DFT results

| Formula | System | Functional | Remark | E_B(Al 2p3/2) − E_B(substrate Al 2p3/2) [eV] |
|---|---|---|---|---|
| clean (0001) face of Al2O3 in the alpha phase | surface Al atom (bonded to 3 O, and to F of the adsorbate; 0.2 Å above the adsorbate-free surface's top heavy atom) beside intact adsorbed hexafluorobutadiene, coverage 0.73 per nm² | PBEsol ΔSCF on r2SCAN+rVV10 geometries | its lab check passed, but had no case like this | 0.41 |